DFT results

formula & symmetry & theory & result \\
\hline
KAmSiSe4 & P21, no. 4 & r2SCAN+rVV10 & 3p-projected electron count per K site in the occupied bands 6.0; normalized first moment of the occupied K 3p projected density of states about the VBM -13.59 eV; 6d-projected electron count per Am site in the occupied bands 1.9; 5f-projected electron count per Am site in the occupied bands 6.4; normalized first moment of the occupied Am 5f projected density of states about the VBM -0.85 eV; 3p-projected electron count per Si site in the occupied bands 2.3 \\
PtV4S8 & P63/mmc, no. 194 & r2SCAN & Fermi-level density of states 0.40 per eV per atom \\
C2H3KS3 & P21/c, no. 14 & r2SCAN+rVV10 & ratio of bulk to shear moduli (K/G) 1.92; longitudinal sound velocity 3.44 km s⁻¹; transverse sound velocity 1.91 km s⁻¹; vm 2.12 km s⁻¹; Debye temperature (ΘD) 244 K; lower limit of lattice thermal conductivity 0.60 W m⁻¹ K⁻¹ \\
CaLuIO6 & P-31c, no. 163 & r2SCAN & V/N 14 Å³ per atom \\
Sr2PtGa & R3m, no. 160 & r2SCAN+rVV10 & Im ε_inter at ħω = 0.5 eV 46; Im ε_inter at ħω = 0.75 eV 24; Im ε_inter at ħω = 1 eV 13; Im ε_inter at ħω = 1.25 eV 10; Im ε_inter at ħω = 1.5 eV 11; Im ε_inter at ħω = 2 eV 6.3 \\
Ti3NbGa2C2 & P3m1, no. 156 & r2SCAN & 4p-projected electron count per Ga site in the occupied bands 2.3; band center ε_4p − EF of occupied Ga states -2.54 eV; 2p-projected electron count per C site in the occupied bands 3.3; band center ε_2p − EF of occupied C states -3.66 eV \\
HfNiPdZn & F-43m, no. 216 & r2SCAN & computed electronic band gap Eg with SOC included 0.00 eV \\
C16H6CuN8 & P-1, no. 2 & r2SCAN+rVV10 & plasma frequency 0.51 eV; root mean square (RMS) electron velocity on the Fermi surface 1.21 ×10⁵ m/s; ρλ 254 ×10⁻¹⁶ Ω m²; lowest plasma frequency ωp 0.04 eV; ħω_p (max) 0.67 eV; resistivity–mean free path product along the best axis 148 ×10⁻¹⁶ Ω m² \\
ZrPd3Zn2 & P4/mmm, no. 123 & r2SCAN & elastic constant C11 174 GPa; elastic constant C12 140 GPa; elastic constant C13 138 GPa; elastic constant C33 213 GPa; elastic constant C44 79.2 GPa; elastic constant C66 61.6 GPa \\
Ga2SbSe4 & P4/nnc & r2SCAN+rVV10 & V/N 26 Å³ per atom \\
Nb3VIr4 & P2/m & r2SCAN & computed band gap 0.0 eV \\
V3Fe4Zn & R-3m & r2SCAN & compression modulus 128 GPa \\
Ca4CrCo2C5 & C2/m, no. 12 & r2SCAN & resistivity–mean free path product along the worst axis 207 ×10⁻¹⁶ Ω m² \\
In4CrCl6 & P4/mnc, no. 128 & r2SCAN+U+rVV10 & Weiss temperature -4.0 K \\
La2Ag2O2TeS & P4mm, no. 99 & HSE06 & computed smallest valence-to-conduction band separation at the same k-point 1.97 eV; computed electronic band gap Eg with SOC included 1.76 eV; computed lowest direct energy gap with spin–orbit effects 1.76 eV \\
Na2MnUN4 & P2/m, no. 10 & r2SCAN & modulus of the Mn atomic spin moment with SO coupling 2.76 Bohr magnetons \\